r2SCAN gives the (0001) face of Fe4AlGe (space group P3m1) a surface energy of 1.5 J/m².
r2SCAN+rVV10 predicts that the (201) face of BiInTe (space group Pnma) (remark: may be polar) has a surface energy of 0.5 J/m².